* ZnAu2SiTe4 (space group I-42m): r2SCAN+rVV10 electric field gradient (EFG) V$_{zz}$ at tellurium nuclei 37.0 ×10²¹ V/m², EFG asymmetry (Te) 0.29
* rhombohedral ThOBr (space group No. 166): r2SCAN+rVV10 shifted to the HSE06 gap computed energy difference ΔE (absorption onset minus band gap) 0.04 eV, direct-transition absorption onset at α = 10 × 10⁴ cm⁻¹ 1.51 eV, photovoltaic efficiency limit of a 0.5 μm film from direct optical transitions 31.7 %